First-principles data

In3GaAl2P6 (Cm)
functional: HSE12s
computed E_gap: 2.13 eV

(110) Fe4Pt3Ni surface (P4/mmm), t_film = 3.8 Å
functional: PBEsol+DMFT
largest persistent d-electron local moment in the paramagnet: 2.859 μ_B
largest instantaneous d-shell moment m_inst: 2.997 μ_B

Al5N2PAs2 (Imm2)
functional: r²SCAN
volume per atom: 16.4 Å^3/atom

Mg3GeSi4N8 (C2), neutral Si vacancy (site 2 of 3), 32-atom supercell
functional: r²SCAN
computed largest gap near EF: 0.615 eV
computed energy gap between occupied and unoccupied states: 0.615 eV

(11-20) Hf2ZrTiN4 surface (P3m1), t_film = 7.7 Å
functional: r²SCAN
surface formation energy: 2.60 J m-2

(10-10) HfRhGe surface (P-62m), t_film = 22.7 Å
functional: r²SCAN
surface formation energy: 2.38 J m-2

Mn3Ir (Pm-3m)
functional: rev-vdW-DF2
density of states within about 0.2 eV of the Fermi energy: 1.448 states/eV per atom
degree of spin polarisation around EF: 7.27 %
largest local magnetic moment (spin contribution): 0.258 μ_B
experiment: Mn3Ir (L12 (AuCu3 type), Pm-3m): ordered moment 2.6 μB (for Mn)

ScCo2NiC (P4/mmm), neutral antisite Sc on the Ni sublattice, 30-atom simulation cell, with respect to the elemental phases
functional: SOGGA
remark: doubtful: it includes the strain energy of another functional's geometry
formation enthalpy: 0.34 eV

ScHfIr2 (P4/mmm)
functional: r2SCAN-L
remark: doubtful
density of states within about 0.4 eV of the Fermi energy: 0.510 states/eV per atom

Au4Cu2Li2Zn (C2/m)
functional: PBEsol
B0: 114 GPa

(100) Sc3Ir2Cu surface (Cmmm), t_film = 4.6 Å
functional: HSE06
remark: doubtful: it includes the strain energy of another functional's geometry
surface formation energy: 1.53 J m-2

Hf2ZrS3Se3 (P31m), sheet, 2 layers
functional: rVV10
cleaving energy: 0.40 J m-2

(100) Fe3Co surface (P4/nmm), t_film = 8.4 Å
functional: SevenNet-l3i5 (machine-learned potential)
surface formation energy: 2.79 J m-2

V3Ga2N (P4132), B substituting for N, 1 in 4
functional: HSE06
density of states within about 0.4 eV of the Fermi energy: 0.371 states/eV per atom

CdI2-type SiS2 (P-3m1), Mo substituting for Si, 1 in 9
functional: HSE06
computed energy gap between occupied and unoccupied states: 0.969 eV
M_tot per cell: 2 μ_B
largest local magnetic moment (spin contribution): 1.424 μ_B

Cs3IrH6 (Fm-3m)
functional: SevenNet-l3i5+D3(BJ) (machine-learned potential)
lowest Γ-point phonon frequency excluding acoustic modes (imaginary reported as negative): 46.10 cm^-1

(001) Y3Zn2Si4 surface (C2/m), t_film = 15.7 Å
functional: vdW-DF2
remark: doubtful: it includes the strain energy of another functional's geometry
surface formation energy: 0.84 J m-2

Mg3TaIr4 (P4/mmm), substitutional Pt impurity at the Ir site, 1/16 substitution
functional: HSE06
density of states within about 0.4 eV of the Fermi energy: 0.173 states/eV per atom

Nb6PtGa (I4/mmm)
functional: r2SCAN+SOC
density of states within about 0.2 eV of the Fermi energy: 0.841 states/eV per atom

(010) ScZr2Au6 surface (C2/m), t_film = 7.7 Å
functional: PBEsol
density of states within about 0.2 eV of the Fermi energy: 0.540 states/eV per atom

(100) perovskite EuCrO3 surface, t_film = 8.1 Å
functional: r²SCAN
remark: not the ground state
surface formation energy: 1.43 J m-2

(010) Ca6Pt5Ag surface (Cmmm), t_film = 14.6 Å
functional: PBEsol
density of states within about 0.2 eV of the Fermi energy: 0.194 states/eV per atom

PtSe2Br2 (C2/m), sheet, 1 layer
functional: HLE17
computed minimum vertical band gap: 0.903 eV

MgHg2ZnTe4 (R3m)
functional: HSE06
computed E_gap: 0.73 eV

Zr2InN (P6_3/mmc), substitutional S impurity at the N site, 1/8 substitution
functional: MS0
remark: doubtful: it includes the strain energy of another functional's geometry
substitution energy E_sub: 1.52 eV

MgZnTe2 (Pnma)
functional: PBEsol
computed largest gap near EF: 1.739 eV
computed energy gap between occupied and unoccupied states: 1.739 eV

(100) CuAsSe2 surface (Pna2_1), t_film = 11.4 Å
functional: EV93
remark: doubtful: the cell's symmetry or starting geometry may have kept it from a lower structure
E_vac − E_CBM: 3.99 eV

(110) Heusler HfPd2Sn surface (Fm-3m), t_film = 4.6 Å
functional: optB88-vdW
computed E_gap: 0.00 eV

Sc2CrC2 (C2/m), substitutional Co impurity at the Cr site, 1/6 substitution
functional: HSE06
density of states within about 0.4 eV of the Fermi energy: 0.399 states/eV per atom

CsRbO2Cl (Cm)
functional: PBEsol
lowest Γ-point phonon frequency excluding acoustic modes (imaginary reported as negative): 38.23 cm^-1

ZrMoSeTe3 (P3m1), I substituting for Te (site 3 of 3), 1 in 12
functional: r2SCAN+rVV10
density of states within about 0.4 eV of the Fermi energy: 0.370 states/eV per atom

(100) Ti2CoIn surface (C2/m), t_film = 18.5 Å
functional: LDA
workfunction: 3.03 eV